DFT results

Compound & Symmetry & System & Theory & Result & experiment \\
\hline
ordered Zr₀.₅Ti₀.₅Al₃ & #107 & superlattice, 1/1 stacking & PBEsol & cell volume per atom 16.3 A^3/atom & - \\
GaAuHf & #216 & - & HLE16 & conduction-band effective mass 0.37 m_e & - \\
CrGeO2 & R-3m & - & RPA@r2SCAN & formation energy per atom -1.59 eV atom⁻¹ & - \\
TaCuNiPd & Pmm2 & 2 + 2 superlattice & vdW-DF2 & D(E) averaged from about 0.4 eV below to about 0.4 eV above EF 0.583 states/eV per atom & - \\
UPS & P4/nmm & - & HSE06 & D(E) averaged from about 0.4 eV below to about 0.4 eV above EF 0.327 states/eV per atom; near-EF spin polarization 28.38 %; largest on-site spin moment 1.854 μB & ordered moment 1.6 μB (ZrSiS type, for U) \\
Ir₂NiSi₂ & #164 & - & LDA (VWN) & calculated band gap 0.00 eV & - \\
Pd₂Mo & #139 & - & EAM (force field) & G_VRH 28.53 GPa; Hill Young's modulus EH 80.07 GPa; elastic stiffness coefficient c11 191.2 GPa; elastic stiffness coefficient c12 90.78 GPa; elastic stiffness coefficient c13 130.8 GPa; elastic stiffness coefficient c33 152.9 GPa & - \\
3R-WS₂ & - & - & RPA@r2SCAN & formation energy per atom -0.98 eV atom⁻¹ & WS2 (C7, P63/mmc): formation enthalpy -259.4 kJ/mol (298.15 K) \\